crystal & space group & case & method & remark & result \\
\hline
Bi$_2$Pd$_3$S$_2$ & I2$_1$3 & - & r2SCAN+rVV10 & another defect is cheaper & minimum anti-site pair energy 2.97 eV \\
CoCd$_{15}$Cu$_{32}$O$_{64}$ & P1 & - & r2SCAN+U & - & E$_{form}$ -0.84 eV/atom \\
(102) In$_2$CdSiAs$_4$ surface & I$\bar{4}$2m & - & r2SCAN+rVV10 & - & ionization potential 5.20 eV \\
(111) CdHf$_3$N surface & Pm$\bar{3}$m & - & r²SCAN & - & surface formation energy 1.85 J/m2 \\
Zn2ScSbO6 & R3 & - & r²SCAN & - & atomic volume 11.1 A^3/atom \\
(101) Cu$_2$MgY$_2$ surface & P4/mbm & - & r²SCAN & - & surface formation energy 1.23 J/m2 \\
Ti3Zn & P63/mmc & (0001) surface & r²SCAN & - & workfunction 4.36 eV \\
Fe6Co & R-3m & - & r2SCAN+rVV10 & - & shear elastic modulus 71 GPa; Young's modulus of elasticity 191 GPa \\